First-principles data

| compound | system | theory | remark | common logarithm of the reaction probability per surface collision from the gas phase at 300 °C, layer blocking not included |
|---|---|---|---|---|
| dissociation of adsorbed CH3CH2OH into CH3CHOH* and H* on Ru(0001) carrying 0.6 p-cymene per nm² | 1.59 nm² cell, cymene: p-cymene | harmonic transition-state theory on optB88-vdW//rev-vdW-DF2 | the same calculation in rev-vdW-DF2 missed its lab check on clean surfaces' barriers; any barrier to entering the layer is left out | -2.9 |